Relaxed structures from a DFT study of an In vacancy near the interface of Al2O3 on cation-terminated In0.5Ga0.5As(001)

They can include metastable forms and reference structures, such as a clean host or a free molecule. Learned potentials proposed many of the starting structures, and made any amorphous part.

A periodic cell (Al116As96Ga56H4In55O196, charge +1), relaxed in HSE06:
523
Lattice="11.849 11.7451 0 -11.849 11.7451 0 0.4268 0.5867 31.418" pbc="T T T"
In -5.324 5.61 0.029
In -11.353 11.862 0.041
In -5.312 17.408 0.022
Ga -2.732 3.121 0.119
O -4.007 10.554 0.14
O 7.913 10.586 0.122
In 0.542 11.84 0.092
Ga -2.756 14.867 0.053
Ga 2.686 3.349 0.203
Ga 2.694 15.035 0.239
In -0.393 6.603 0.27
In -0.418 18.368 0.285
In -5.716 11.79 0.465
In 6.205 11.794 0.492
Ga -8.929 9.175 0.84
Ga -2.883 9.252 0.838
Ga 8.997 9.27 0.844
Ga 3.008 9.176 0.878
As 4.421 4.769 1.51
As 4.426 16.466 1.543
As -4.185 13.541 1.64
As -1.565 16.438 1.641
As -1.564 4.714 1.681
As 7.737 13.515 1.748
As -4.31 7.438 1.768
As 1.585 7.49 1.818
As -10.132 13.432 1.783
As 1.745 13.391 1.844
As -4.271 19.211 1.78
As -1.294 10.769 1.858
As 10.589 10.766 1.882
As 1.559 19.24 1.868
As -7.433 10.631 2.036
As 4.544 10.602 2.084
In -5.875 15.032 3.044
In 0.133 3.247 3.096
In 0.075 14.939 3.092
In 5.977 14.988 3.092
Ga 3.165 6.133 3.173
Ga -2.808 12.107 3.215
Ga -2.912 17.801 3.248
Ga 3.132 17.825 3.196
Ga -2.93 6.074 3.269
In -5.84 8.959 3.279
In 0.109 9.129 3.291
Ga 9.127 12.039 3.337
In 6.165 8.983 3.407
Ga 3.074 12.074 3.414
Ga -8.823 12.165 3.389
In 0.081 20.878 3.364
As 1.728 4.693 4.605
As -4.203 10.536 4.614
As 1.743 16.319 4.606
As -4.265 4.589 4.716
As -7.523 7.624 4.738
As -1.524 7.601 4.672
As 4.398 7.62 4.745
As 4.54 13.515 4.745
As -7.336 13.578 4.697
As -1.514 13.583 4.702
As -4.292 16.363 4.689
As -1.487 19.27 4.7
As -1.319 1.785 4.807
As 1.712 10.54 4.789
As 7.878 10.461 4.854
As -10.221 10.696 4.856
Ga 3.073 3.263 6.089
In 0.132 6.168 6.097
Ga -2.874 9.091 6.136
In 6.104 11.926 6.136
In -5.797 11.991 6.115
In 0.063 12.055 6.143
In 0.174 17.805 6.087
Ga -2.814 3.224 6.234
In -5.851 6.137 6.154
In 6.008 6.119 6.157
Ga 3.055 9.084 6.234
Ga 3.08 14.93 6.165
Ga -2.895 14.966 6.195
As 0.064 0.263 6.286
Ga -8.861 9.095 6.27
Ga -2.546 20.708 6.446
As 1.635 1.741 7.485
As 4.392 4.671 7.637
As -1.494 4.755 7.623
As -4.268 7.641 7.604
As -7.432 10.577 7.619
As -1.524 10.565 7.607
As 4.441 10.568 7.645
As -4.25 13.459 7.635
As 1.68 13.492 7.626
As 7.597 13.498 7.642
As -1.51 16.444 7.618
As 4.371 16.46 7.625
As 1.568 19.381 7.646
As 1.672 7.609 7.65
As -4.244 19.32 7.652
In -0.47 20.899 8.534
In 0.057 3.219 9.037
Ga 3.04 6.139 9.098
Ga -2.891 6.202 9.088
In -5.87 9.089 9.096
In 0.054 9.095 9.081
In 5.991 9.05 9.081
Ga -8.918 11.955 9.056
Ga -2.885 12.002 9.108
Ga 3.041 12.03 9.094
In -5.88 14.909 9.084
In 0.056 14.949 9.086
In 5.965 15.015 9.107
Ga -2.912 17.855 9.133
Ga 2.983 17.921 9.09
Ga 8.682 12.34 9.465
As 1.373 22.196 10.276
As 1.645 4.678 10.533
As 1.652 10.559 10.543
As -7.533 13.457 10.507
As 1.63 16.451 10.547
As -1.533 19.391 10.496
As 4.369 19.356 10.544
As -4.261 4.738 10.553
As -1.519 7.624 10.574
As 4.418 7.578 10.576
As -4.266 10.538 10.566
As 7.582 10.507 10.594
As -1.514 13.467 10.573
As 4.397 13.513 10.561
As -4.281 16.381 10.561
As -1.473 1.82 10.66
Ga 2.845 20.819 11.839
Ga 3.003 3.212 11.988
Ga 2.993 9.048 11.969
Ga -2.914 9.06 12.038
In 11.946 11.933 12.027
In -5.871 12.044 11.986
In 6.006 12.075 12.044
Ga -2.887 14.954 12.02
Ga 3.004 14.998 11.997
In 0.051 17.936 12.021
Ga -2.903 3.322 12.071
In 6.031 6.127 12.069
In -5.856 6.191 12.063
In 0.077 6.153 12.052
Ga 8.978 9.015 12.051
In 0.074 12.007 12.065
As -7.565 10.514 13.274
As 4.38 10.516 13.365
As 1.61 1.799 13.454
As 4.387 4.648 13.473
As 1.65 7.642 13.535
As -1.55 10.505 13.493
As 10.296 10.506 13.497
As -4.274 13.534 13.468
As 1.637 13.572 13.478
As 7.604 13.575 13.492
As -1.511 16.418 13.504
As 4.391 16.427 13.478
As 1.618 19.41 13.512
As -1.499 4.702 13.565
As -4.236 7.608 13.571
As -4.221 19.323 13.572
Ga -8.809 12.023 14.749
In -5.939 9.171 14.828
Ga 3.059 12.036 14.766
Ga 3.036 6.119 14.934
In 5.978 9.145 14.887
Ga -2.899 12.04 14.889
Ga 8.971 12.054 14.902
Ga 3.021 17.894 14.921
In -0.054 9.009 15.042
In -5.9 14.941 14.992
In 5.945 14.972 15.002
In 0.063 3.223 15.08
Ga -2.859 6.106 15.089
In 0.06 14.998 15.067
Ga -2.841 17.811 15.068
In -0.061 20.753 15.053
As -10.28 10.717 16.217
As 1.583 10.713 16.212
As -4.452 10.764 16.284
As 7.435 10.773 16.309
As -7.355 13.218 16.323
As 4.508 13.237 16.334
As 4.489 7.572 16.368
As 4.476 19.338 16.356
As 1.745 4.702 16.483
As -1.5 13.364 16.46
As 10.354 13.361 16.488
As -4.231 16.29 16.516
As 7.616 16.308 16.528
As 1.743 16.464 16.479
As -1.469 7.47 16.677
As -1.469 19.193 16.672
Ga 2.891 9.064 17.406
Ga 2.881 20.818 17.408
Ga -3.122 9.124 17.48
Ga 8.75 9.118 17.497
Ga -8.779 14.656 17.635
Ga 3.068 14.671 17.635
In -5.467 6.469 17.793
In 6.405 6.456 17.794
In 0.402 0.517 18.017
In 0.399 12.274 17.993
Ga -2.994 14.572 17.999
Ga 8.854 14.583 18.011
O 1.527 8.009 18.157
O 1.526 19.756 18.163
In 0.493 6.2 18.307
In -5.764 12.142 18.284
In 6.091 12.148 18.292
In 0.493 17.947 18.309
O -4.484 8.171 18.387
O 7.372 8.17 18.387
O 1.619 2.133 18.587
O 1.617 13.885 18.582
O -4.001 13.239 18.923
O 7.85 13.247 18.934
O -7.507 15.082 18.942
O 4.338 15.087 18.948
H -2.226 3.736 19.022
H -2.225 15.466 19.014
O -9.013 10.024 19.09
O 2.84 10.022 19.085
O -3.089 10.166 19.102
O 8.767 10.16 19.119
O 3.39 6.024 19.513
O 3.389 17.774 19.519
Al 1.379 8.993 19.593
O -7.491 12.454 19.596
O 4.36 12.455 19.601
Al 1.379 20.735 19.602
O -6.098 10.268 19.675
O 5.753 10.267 19.675
O 0.742 4.634 19.762
Al 4.594 4.839 19.791
Al -4.612 9.303 19.759
Al 7.238 9.3 19.761
O 0.739 16.377 19.761
Al 4.592 16.588 19.798
O -5.767 17.581 19.781
O 6.078 17.586 19.783
O -0.312 9.355 19.852
O -0.193 11.782 19.91
O 11.655 11.782 19.934
O -0.311 21.1 19.857
Al 1.176 2.968 20.077
Al -1.641 10.642 20.115
Al 10.211 10.642 20.132
Al -7.786 10.796 20.146
Al 4.064 10.796 20.144
Al 1.176 14.713 20.077
O -0.04 6.965 20.459
O -0.033 18.712 20.464
Al -7.443 13.998 20.579
Al 4.402 14 20.584
Al -3.807 13.224 20.747
O -0.355 2.509 20.823
Al 8.039 13.228 20.759
O -0.351 14.25 20.833
O 2.299 8.325 20.947
O -5.543 13.957 20.896
O 6.303 13.961 20.907
Al 3.126 6.816 20.995
Al 3.126 18.56 21.005
O 2.301 20.07 20.954
O 2.629 2.939 21.089
O -2.246 12.234 21.105
O 9.598 12.236 21.121
O 2.627 14.685 21.091
Al 0.484 5.524 21.245
O -4.63 8.213 21.192
O 7.224 8.209 21.193
Al 0.486 17.266 21.246
Al -0.812 8.348 21.334
Al -0.807 20.091 21.342
Al -5.622 6.714 21.355
Al 6.229 6.71 21.353
O -2.239 9.534 21.39
O -7.064 15.771 21.374
O 4.781 15.774 21.38
O -2.231 21.275 21.403
O -3.244 14.841 21.498
O 8.6 14.847 21.502
Al -0.39 12.581 21.605
Al 11.451 12.595 21.628
O -8.627 10.627 21.797
O 3.218 10.63 21.792
Al -1.521 3.291 21.945
O -4.465 11.94 21.926
O 7.376 11.942 21.933
Al -5.101 15.432 21.907
Al 6.743 15.439 21.916
O 2.149 5.668 21.988
O 4.583 6.929 21.978
Al -1.519 15.031 21.956
O 2.149 17.407 21.991
O 4.583 18.674 21.987
O -0.859 4.916 22.235
O -7.505 12.942 22.169
O 4.339 12.947 22.175
O -0.855 16.659 22.233
O -4.879 17.183 22.347
Al 3.099 4.09 22.434
O -10.569 12.674 22.383
O 1.278 12.677 22.382
Al 3.099 15.833 22.441
O 6.963 17.19 22.355
O -1.92 7.397 22.466
Al -3.324 8.554 22.488
O 0.373 9.044 22.522
Al 2.19 9.255 22.465
O -1.913 19.138 22.475
Al -3.319 20.294 22.491
O 0.376 20.792 22.528
Al 2.193 20.998 22.472
Al -5.827 12.838 22.613
Al 6.018 12.846 22.62
Al -2.826 11.493 22.797
Al 9.013 11.499 22.81
Al -8.943 12.115 22.814
Al 2.902 12.115 22.817
O -0.941 11.432 22.992
O 10.9 11.437 23.017
O -0.807 2.321 23.249
O -0.808 14.085 23.276
O -5.281 14.438 23.353
O 6.561 14.447 23.364
Al -1.538 6.041 23.491
Al -1.525 17.778 23.496
O 1.638 3.752 23.603
O 2.921 8.106 23.624
O 1.645 15.493 23.616
O 2.921 19.845 23.633
O 4.189 4.763 23.69
O -3.257 9.962 23.657
O 8.587 9.961 23.659
O 4.193 16.506 23.698
Al 1.073 2.066 23.783
Al 3.839 6.566 23.791
O -4.211 7.694 23.832
Al -0.007 10.223 23.803
Al 1.059 13.811 23.785
Al 3.85 18.311 23.806
O -4.208 19.43 23.834
Al -0.006 21.969 23.811
Al -4.542 5.995 24.044
O -2.954 12.893 23.959
O 8.877 12.911 23.96
Al -4.517 17.725 24.031
O 1.824 10.328 24.058
O 1.828 22.074 24.063
O -2.866 5.189 24.245
O -2.853 16.918 24.244
O -0.065 6.369 24.439
O -5.63 12.209 24.383
O 6.209 12.217 24.389
O -9.015 13.036 24.354
O 2.828 13.025 24.362
O -0.053 18.101 24.448
Al -4.46 13.517 24.585
Al 7.373 13.528 24.604
Al 1.214 5.116 24.716
O 5.303 6.812 24.735
Al 1.228 16.852 24.738
O 5.318 18.562 24.743
Al -1.507 13.441 24.929
Al 10.347 13.436 24.905
Al -3.635 8.947 25.091
Al 8.216 8.943 25.091
Al 2.435 8.977 25.087
Al 2.439 20.724 25.092
O 0.276 1.467 25.232
O 2.659 5.949 25.238
O -0.789 9.567 25.233
O 0.273 13.204 25.239
Al -6.78 16.436 25.239
Al 5.07 16.407 25.247
O -5.017 16.542 25.24
O 6.832 16.535 25.247
O -0.784 21.305 25.239
O 2.675 17.683 25.262
O -5.454 9.557 25.412
O 6.393 9.556 25.394
O -2.332 19.314 25.548
O -2.341 7.573 25.555
Al -3.281 4.152 25.717
Al -0.414 7.779 25.703
Al -3.282 15.894 25.726
Al -0.405 19.516 25.705
O -1.581 3.368 25.784
O -1.575 15.115 25.821
Al -6.413 8.166 25.904
Al 5.432 8.167 25.88
Al -5.722 11.243 25.872
Al 6.118 11.235 25.866
Al -8.118 13.233 25.877
Al 3.732 13.212 25.882
O -3.97 14.266 26.04
O -7.204 14.807 25.966
O 4.655 14.781 25.97
O 7.871 14.271 26.068
O 1.28 8.327 26.214
O 3.762 8.759 26.207
O 1.286 20.058 26.211
O 3.765 20.512 26.212
O 1.059 4.325 26.302
O -2.062 12.26 26.312
O 9.79 12.253 26.281
O 1.075 16.054 26.322
O -7.221 11.847 26.55
O 4.618 11.82 26.55
O -3.212 9.708 26.686
O 8.634 9.706 26.684
Al -1.524 10.515 26.693
Al 10.328 10.513 26.694
Al 0.773 1.064 26.836
Al 0.784 12.798 26.836
O 4.55 5.391 26.902
O 4.571 17.107 26.915
Al 2.644 5.123 27.001
Al 2.659 16.855 27.028
Al -0.398 3.68 27.085
O -0.68 6.584 27.055
Al -2.443 6.663 27.058
O -5.238 7.474 27.09
O 6.591 7.497 27.089
O 0.289 11.182 27.062
O -9.421 13.245 27.116
O 2.435 13.236 27.126
Al -0.381 15.41 27.11
O -0.675 18.32 27.06
Al -2.438 18.408 27.052
O 0.283 22.936 27.059
O -4.856 12.062 27.236
O 6.987 12.061 27.22
O -3.092 5.05 27.264
O -3.124 16.818 27.256
Al 8.501 13.03 27.367
Al -3.357 13.064 27.398
Al 2.644 8.108 27.592
Al 2.638 19.847 27.591
Al -6.982 15.444 27.73
Al 4.892 15.412 27.737
O -0.257 2.088 27.872
O -0.248 13.809 27.89
O 1.957 6.469 27.975
Al -4.174 8.852 28.031
Al 7.668 8.851 28.025
O 1.957 18.206 27.988
Al 5.611 6.365 28.13
Al 5.638 18.077 28.129
O 3.117 3.831 28.196
O -0.982 9.457 28.206
O 3.141 15.558 28.216
O -0.988 21.213 28.213
Al 0.299 6.219 28.44
O 4.199 7.59 28.42
Al 5.456 12.119 28.367
Al -6.4 12.161 28.357
O 4.204 19.314 28.399
O -2.952 7.474 28.474
O -5.737 9.694 28.467
O 6.105 9.741 28.45
O 4.949 13.846 28.478
O -6.914 13.879 28.477
O 8.852 14.418 28.537
O -3.155 14.455 28.531
O -5.596 16.407 28.49
O 6.307 16.358 28.477
Al 0.298 17.958 28.452
O -2.949 19.225 28.46
Al 0.424 10.396 28.598
Al 0.4 22.179 28.613
O -0.071 4.511 28.681
O 2.015 9.531 28.698
Al -8.742 13.722 28.743
Al -3.861 16.012 28.722
Al 8.049 15.962 28.728
O -0.056 16.244 28.7
O 1.998 21.29 28.675
O 9.262 12.064 28.827
Al 3.12 13.702 28.756
O -2.568 12.111 28.882
O -8.1 11.925 29.14
O 3.753 11.907 29.148
Al 10.58 13.177 29.217
Al -1.155 13.081 29.263
Al -6.622 8.558 29.433
Al 5.241 8.591 29.427
Al -1.818 8.485 29.454
O -3.348 9.537 29.495
O 8.474 9.512 29.511
Al -1.822 20.231 29.45
O -0.359 7.2 29.681
Al -8.782 10.489 29.743
O -0.002 11.727 29.739
O -0.369 18.939 29.688
O -0.069 23.537 29.714
O -5.657 7.093 29.768
O 6.218 7.141 29.753
Al 3.074 10.482 29.778
Al -3.758 11.18 29.786
Al 8.095 11.165 29.778
O -5.317 12.046 29.844
O 1.755 2.152 29.917
O 6.551 12.052 29.863
O 1.759 13.87 29.927
Al 0.66 3.548 30.009
Al 0.673 15.274 30.027
O -3.528 16.527 30.445
O -3.518 4.717 30.466
O -0.935 2.69 30.569
O -7.646 9.384 30.58
O 4.24 9.397 30.596
O -0.929 14.407 30.555
H 4.182 14.998 30.693
H -7.678 15.052 30.66
O 1.5 4.666 31.062
O 1.522 16.369 31.092
O -1.397 8.771 31.193
O -9.681 10.792 31.225
O -1.376 20.549 31.18
O 2.233 10.794 31.287
